When the (110) surface of TiNiAg (I4mm) (11.2 Å film) is calculated with DFT-HSE06 (remark: doubtful: it includes the strain energy of another functional's geometry), the specific surface energy is 1.72 J m⁻². We ran DFT-PBEsol on the (11-20) surface of TiPt2Al4 (R-3m) (10.7 Å film) and found that its magnetic moment per atom is 0.00 μB/atom. We ran DFT-r2SCAN on PtTiSn2S4Te4 (No. 8) and found that its crystallographic density Dx is 5.782 g/cm³, its mean nearest-neighbour (NN) spacing is 2.546 Å, its cell parameter a is 13.22 Å, its cell length b is 7.990 Å, its lattice constant c is 7.274 Å and its conventional-cell β is 123.2 °. When the point defect La_Ca in ZnRuCa (No. 12) (sublattice concentration 1/12) is calculated with r²SCAN+SOC, the average DOS within approximately ±0.4 eV of the Fermi level is 0.609 states/eV per atom. We ran DFT-r2SCAN on Al5Ga2Ag (No. 12) and found that its average DOS within approximately ±0.4 eV of the Fermi level is 0.327 states/eV per atom. When Pb3SSe2 (No. 15) is calculated with DFT-HSE06, the theoretical smallest direct gap is 0.857 eV. When M'-TaGdO4 is calculated with DFT-PBEsol, the heat of formation is -3.34 eV/atom. When a 2D form of AuAgCl4 (No. 15) (1-layer-thick film) is calculated with rVV10, the electron affinity is 6.09 eV. When the (100) surface of Cu2SiSSe2 (No. 36) (11.4 Å thick) is calculated with DFT-HSE06, the mean nearest-neighbour (NN) spacing is 2.240 Å, the film thickness t from the outermost nuclear positions is 9.617 Å and the minimum interatomic distance is 2.197 Å. When the point defect Te_Se (site 7 of 7) in Sn3GeSSe7 (No. 156) (sublattice concentration 1/28) is calculated with RS-DDH, the theoretical maximum gap around the Fermi energy is 0.520 eV and the theoretical energy gap between occupied and unoccupied states is 0.520 eV. We ran DFT-r2SCAN on the neutral point defect V_Sc in CoScH3 (No. 63) (calculated in a cell of 40 atoms) (remark: doubtful: the average over energy may be far from the value at the Fermi level itself, and can even change the other way) and found that its average DOS within approximately ±0.4 eV of the Fermi level is 0.208 states/eV per atom. We ran DFT-HSE06 on CoY2MgC (No. 123) and found that its average DOS within approximately ±0.4 eV of the Fermi level is 0.431 states/eV per atom, its polycrystalline shear modulus in the Voigt-Reuss-Hill approximation is 54.20 GPa, its VRH Young's modulus is 136.9 GPa, its elastic stiffness constant C11 is 187.6 GPa, its elastic stiffness constant C12 is 21.58 GPa and its elastic stiffness constant C13 is 44.56 GPa.